Calculated properties

Task: estimate the r²SCAN+D3(BJ) result for B2BaO4 in No. 161.
Answer: ⟨ε_∞⟩ 2.691, directionally averaged long-wavelength refractive index 1.640 and double refraction (n_e − n_o) -0.117
As measured, it has a refractive index of 1.66 (β, single crystal) and a size of the birefringence of 0.12 (β, single crystal, at 532 nm).

Q: What does PBEsol give for ClCsSe3 in No. 160 (remark: doubtful)?
A: The ⟨ε_∞⟩ is 4.087 and the directionally averaged long-wavelength refractive index is 2.022.